interstitial N2 in an amorphous In–Ga–Zn oxide with atomic ratio In:Ga:Zn = 1:3:2, at a site beside a void where it rests at charge 0 as an N2 molecule, with N bonded to no metal, and N bonded to no metal, Fermi level at the conduction band minimum, against N2 gas | HSE06 (relaxed in HSE06) (remark: a learned potential made the glass; not checked against measurements; without dispersion; one site in one model) | energy required to form the defect in charge state 0 1.26 eV
reaction Mo(CH2CHCH2)Cp(CO)2* + O* → Mo(cyclo[CCHCHCHCH])(CH2CHCH2)(CO)2* + OH* on Mo(321) | harmonic transition-state theory on RPBE//rev-vdW-DF2 (remark: the barrier may be far too high, as the path may not begin at the reactant's lowest pose) | 200 °C forward rate constant per site at unit coverages, log10(k/s⁻¹) -18.7 | 300 °C forward rate constant per site at unit coverages, log10(k/s⁻¹) -13.1 | 400 °C forward rate constant per site at unit coverages, log10(k/s⁻¹) -9.1 | log10 of the reverse reaction rate per site in s⁻¹ at unit coverages and 300 °C -16.1
gas-phase reaction BMe2(NiPr2) → BMe2 + NiPr2 | a collision-limit estimate on PBE0-D3(BJ) (remark: not checked against measurements) | upper-limit estimate of log10(k∞ / s⁻¹) at T = 200 °C -31.7 | upper-limit estimate of log10(k∞ / s⁻¹) at T = 300 °C -22.5 | upper-limit estimate of log10(k∞ / s⁻¹) at T = 400 °C -16.1
polar orthorhombic (Pca21) HfO2 with La on 6.25% of the cation sites, compensating vacancies on 1.56% of the O sites and uncompensated vacancies on 3.12% of the O sites, stress-free, one quasi-random Hf30La2O61 cell, single domain, axis 1 the long one and 3 along the polarization as counted from fluorite | PBEsol (remark: not checked against measurements; the gap is narrow, which makes responses unsure) | d33 -3.2 pm/V | d31 -2.1 pm/V | d32 -2.0 pm/V | d15 -2.4 pm/V | d24 8.0 pm/V | d33,f (clamped film, along c) -4.62 pm/V
corundum-type gallium(III) oxide, interstitial K, with the pure elements as reservoirs | r²SCAN with HSE06 band edges (remark: a lower state may be missing; not checked against measurements) | ΔHf (EF = E_VBM + Eg/2) 5.01 eV | preferred defect charge q with the electron chemical potential at mid-gap 1 e
elementary step AlH2Cl* + * → AlH2* + Cl* on Cu(111) | rev-vdW-DF2 (remark: this method puts whole depositions too far uphill) | reaction energy with each species adsorbed separately 0.44 eV
W native oxide, modeled as a-WO3 with 4.1 OH/nm², bis(acetylacetonato)dioxomolybdenum adsorbed, 1.46 nm² cell | r²SCAN+rVV10 (remark: one patch of a glass that a learned potential made) | supercell dipole moment change due to adsorption, positive when the positive end points to the vacuum 0.91 e Å | shift in the adsorption energy due to zero-point vibrations 0.02 eV | molar entropy of adsorption (harmonic) at 250 °C and 1 bar -226 J/(mol K)
reaction SbH2(SiH3)(g) → SbH2(g) + SiH3(g) | PBE0-D3(BJ)//ωB97X-D3(BJ) (remark: not checked against measurements) | BDE at 0 K 2.44 eV
aqueous cleavage of the Hf-O bond of Hf(OH)3-OTi(OH)3 (a cluster model of doped or mixed HfO2) by HCl, 3 further explicit waters, etchant at 1 mol/L, its parts already together, a path on which the metal first binds the new group | r²SCAN-D4/SMD//B3LYP-D4 (remark: this method missed its lab check; includes the metal's uptake of water; the metal may hold too few waters; forms with a further bridge, which can be much lower, were left out) | free energy of the pre-reaction complex with respect to the isolated reactants at 25 °C -81.9 kJ mol⁻¹ | ΔG‡(TS1) vs. separated reactants (Hf–Cl formation, 25 °C) -47.7 kJ mol⁻¹ | relative free energy ΔG of IM1 at 25 °C (bond still intact, new ligand other than water at the metal centre, separated reactants taken as zero) -80.2 kJ mol⁻¹ | Gibbs free energy change from the isolated reactants to the second transition state (hydrogen transfer) at 25 °C -42.7 kJ mol⁻¹ | relative Gibbs energy ΔG of INT2 (bond uncleaved, incoming non-water group bound to the metal, 25 °C, separated reactants as zero) -48.3 kJ mol⁻¹ | free energy of the third transition state (Hf-O bond breaking) with respect to the isolated reactants at 25 °C -7.8 kJ mol⁻¹
bulk YF3 (space group Pnma), etch reaction YF3(s) + 2 CH4(g) → YF(CH3)2(g) + 2 HF(g) | r²SCAN+rVV10 | ΔE_overall per atom removed 10.31 eV
Al-doped rutile TiO2 with 2 Al replacing Ti and 1 O vacancy per 8 formula units, lowest arrangement found, (110) film clamped to the lattice of IrO2, space group Cm, the ideal rutile cell's axes a ≤ b, single domain at 0 K and fixed strain | LDA (remark: the same calculation in r2SCAN+rVV10 missed its lab check; the cell is polar, so this may be a frozen ferroelectric's response; undoped rutile TiO2 comes out much too soft) | out-of-plane differential permittivity averaged over fields from −1 to +1 MV/cm 32.8 | electric-field-induced polarisation at 1 MV/cm along the stiffer of the two film-normal directions 2.66 μC/cm² | dielectric energy storage density under 1 MV/cm perpendicular to the film for the stiffer field sign 1.32 J/cm³
polar orthorhombic Hf0.5Zr0.5O2 (space group 29) with cation-site Dy at 12.5% and compensating O vacancies on 3.12% of the O sublattice, stress-free, one quasi-random Hf14Zr14Dy4O62 cell, single domain, axis 1 the long one and 3 along the polarization as counted from fluorite | PBEsol (remark: not checked against measurements) | piezoelectric coefficient e31 0.14 C m⁻² | piezoelectric coefficient e32 -1.03 C m⁻² | piezoelectric coefficient e15 0.24 C m⁻² | piezoelectric coefficient e24 0.78 C m⁻²
phosphosilicate glass with one P to eight Si (modelled as Si32P4O74), reaction P-O + NH3 → P-NH2 + H-O of one molecule with one P-O bond, at one 1.56 Å bond picked as typical, with the attacked P bonded to 4 O, and the leaving O to 1 P and 1 Si at an angle of 143° to the bond, in the product | r²SCAN+rVV10 (remark: the glass is a bond-switching model) | r(P_attacked–O_leaving) 3.12 angstrom | P(attacked)–N(molecule) distance 1.62 angstrom | distance between the attacking molecule's nitrogen and the transferring hydrogen 3.94 angstrom | d(O_leaving–H_transferred) 0.99 angstrom
gaseous TiCl3⁻, triplet, anion of: titanium trichloride | ωB97M-V//ωB97X-D3(BJ) (remark: the singlet is spin-contaminated, so the true gap is probably about twice this) | singlet energy relative to the triplet (without ZPE) 0.26 eV
Ge–O bond cleavage in GeF3-OGe(OH)3 (a cluster model of GeO2) by H3PO4 in aqueous solution, 3 further explicit waters, etchant at 1 mol/L, associative path | r²SCAN-D4/SMD//B3LYP-D4 (remark: this method missed its lab check) | free energy of the Ge–O bond-breaking transition state TS4 relative to the isolated reactants at 25 °C -22.7 kJ mol⁻¹ | Gibbs free energy of the product complex relative to the separated reactants at 25 °C -62.7 kJ mol⁻¹
Si–O bond cleavage in Si(OSiH3)3-OSiH3 (a cluster model of SiO2) by HF2⁻ in aqueous solution, 3 further explicit waters, etchant at 1 mol/L, associative path | ωB97M-V/SMD//B3LYP-D4 (remark: this method missed its lab check; the vibrations don't confirm a saddle) | Gibbs free energy change from the isolated reactants to the second transition state (hydrogen transfer) at 25 °C 41.5 kJ mol⁻¹